Simulation summary

Ta4MoW3N4 (space group #107) / PET-OMat-S (machine-learned potential) / bulk modulus B: 313 GPa
VW2GeSi5 (space group #107) / PET-OMat-S (machine-learned potential) / bulk modulus B: 189 GPa
Ra4TeSH4 (space group #65) / GGA-PBEsol / bulk modulus B: 34 GPa
Zr3Ti5N8 (space group #166) / PET-OMAD-S (machine-learned potential) / bulk modulus B: 249 GPa
Hf3Zr3Ir4Cu2 (space group #12) / SevenNet-0 (machine-learned potential) (remark: doubtful: it relaxed to a cell whose proportions differ from the given one's by over 8%) / bulk modulus B: 154 GPa
VTaNbC3 (space group #156) / HSE / bulk modulus B: 336 GPa
Mg2CdZnTe4 (space group Cm) / GGA-PBEsol / bulk modulus B: 40 GPa
RbCrVCl6 (space group #149) / MACE-MPA-0 (machine-learned potential) / bulk modulus B: 15 GPa
Rh3CuNi4 (space group #65) / SevenNet-l3i5 (machine-learned potential) / bulk modulus B: 210 GPa
SrPtAl2Si (space group I4mm) / GGA-PBEsol / bulk modulus B: 93 GPa
CaAs2 (space group #62) / GGA-PBEsol / bulk modulus B: 51 GPa
Pt9CuZn2 (space group #123) / PET-OMAD-S (machine-learned potential) / bulk modulus B: 224 GPa
CaPtGe (space group #198) / PET-OMat-S (machine-learned potential) / bulk modulus B: 68 GPa
La2PdO2 (space group #139) / GGA-PBEsol / bulk modulus B: 66 GPa
Cr2MoCo5 (space group #65) / r²SCAN / bulk modulus B: 282 GPa
HfTiSnS6 (space group #146) / rVV10 / bulk modulus B: 37 GPa
Bi4Sb2Se9 (space group #2) / PET-OMat-S+D3(BJ) (machine-learned potential) / bulk modulus B: 36 GPa
Cd2Hg4Zn6Te5Se7 (space group #5) / Stillinger-Weber (force field) / bulk modulus B: 58 GPa
Ti3Pd7 (space group #12) / GGA-PBEsol / bulk modulus B: 199 GPa
MgY3Ir2RhZn2 (space group #38) / PET-MAD-S 1.6 (machine-learned potential) / bulk modulus B: 100 GPa
ScPbIO6 (space group P312) / GGA-PBEsol / bulk modulus B: 93 GPa
Zr3TaPt2Ge4 (space group #8) / GGA-PBEsol / bulk modulus B: 169 GPa
BaCaAu2As2 (space group #164) / MACE-MPA-0 (machine-learned potential) / bulk modulus B: 50 GPa
Sc2RhGa3 (space group P63/mmc) / PET-OMat-S (machine-learned potential) / bulk modulus B: 105 GPa